Computed values

Calculations on a 4H-SiC crystal grown in hydrogen (10^0 bar, 1475 °C, anion share 1) with Al incorporated at 10^20.68 cm⁻³ with r2SCAN (remark: hydrogen from H2 or its compound with the anion, whichever gives it the lower chemical potential) yield a log₁₀ of the hole density in cm⁻³ of 20.68, a decimal logarithm of the compensation charge density in cm⁻³ of 17.45, a base-10 logarithm of the equilibrium solubility in cm⁻³ of 19.89 and a supersaturation expressed as a chemical potential difference of 0.617 eV.